Calculated properties

1. otherwise unpassivated Ge(001)-(2×1), reaction Si2H5* → SiH(SiH3)* + H* (decomposition of an adsorbed fragment; the group's H moves to a surface Ge atom that is bonded to its site, and its Si atom bonds to a surface Ge atom that is bonded to its site) at neighbouring atoms of two dimers in one row (Ge-Si2H5 and Ge-H), 2.56 nm² surface cell: r2SCAN+rVV10 d(H–Ge) at the TS (bond formed) 1.60 Å, d(Si–Ge) at the TS (bond formed) 2.59 Å, R(Si-H) in the transition-state geometry, bond broken 2.20 Å, lower limit of the transition-state imaginary frequency 263 cm^-1
2. otherwise clean Si(001)-2×1 with a top layer of Ge, reaction SnH2* → SnH* + H* (decomposition of an adsorbed fragment; the group's H moves to a surface Ge atom that is bonded to its site) bridging neighbouring atoms of two dimers in one row (Ge and Ge), 2.36 nm² supercell: r2SCAN+rVV10 (remark: the reference surface relaxed to a lower form) TS bond length of the new H-Ge bond 2.16 Å, saddle-point distance R(Sn···H) of the bond broken in the reaction 1.87 Å, lower limit of the transition-state imaginary vibrational frequency 224 cm^-1